DFT results

sodium antimonate (NaSbO3) (space group Cmcm)
functional: DD-RSH-CAM with spin-orbit coupling
offset of the lowest direct gap above the band gap calculated with DD-RSH-CAM: 0.04 eV

Hf3B (space group P-3m1)
functional: r²SCAN
E_form: -0.37 eV/atom

Al2Sn2O5 (space group P2/c)
functional: r2SCAN+rVV10
E_form: -2.47 eV/atom

strontium mononitride (SrN) (space group C2/m)
functional: r²SCAN
average volume per atom: 21.2 Å^3/atom

KTiCd5 (space group P4/nmm)
functional: r²SCAN
E_form: 0.01 eV/atom

ZrWO5 (space group P-1)
functional: r2SCAN+rVV10
crystal density: 6.93 g/cm³
signed distance to the hull of all other phases (positive above): 25 meV atom⁻¹
energy of cohesion: 7.03 eV/atom

BeAs2O6 (space group C2)
functional: r2SCAN+rVV10
G: 38 GPa
elastic modulus: 92 GPa

NbV2Mn4Ga (space group I4/mmm)
functional: r²SCAN
calculated band-gap energy: 0.00 eV

Bi3S5 (space group R-3m)
functional: r2SCAN+rVV10
remark: the magnetic order is undecided
highest magnetic moment on any atom: 0.17 μB
saturation magnetization: 0.03 T
magnitude of the spin polarization at the Fermi level: 44 %
energy advantage of parallel spin alignment over the best alternative arrangement: 0.0 meV per magnetic atom

BaGa3SbO5 (space group C2)
functional: r²SCAN
magnetic moment: 0.00 μB per atom

V2MoSe6 (space group P63/mmc)
functional: r2SCAN+rVV10
signed distance to the hull of all other phases (positive above): 7 meV atom⁻¹

InTiWN2 (space group P4/nmm)
functional: r²SCAN
average volume per atom: 13.0 Å^3/atom

Mg4H2Si2O9 (space group Imm2)
functional: a learned potential, on a structure that the potential relaxed and DFT didn't
MLIP-relaxed volume (no DFT relaxation): 13.55 Å^3/atom
E_f (MLIP energy and geometry, not DFT-relaxed): -2.802 eV/atom
machine-learned force field energy above the hull of competing phases (MLFF-optimised geometry, not optimised by DFT): 72 meV atom⁻¹

Ba2Bi2OSe4 (space group Pnma)
functional: r²SCAN
magnetic moment: 0.00 μB per atom

cobalt metastannate (CoSnO3) (space group R3c)
functional: r2SCAN+U
E_form: -1.66 eV/atom

Y2Co2Se5 (space group C2/c)
functional: r2SCAN+rVV10
highest magnetic moment on any atom: 2.27 μB
saturation magnetization: 0.00 T
energy advantage of parallel spin alignment over the best alternative arrangement: -74 meV per magnetic atom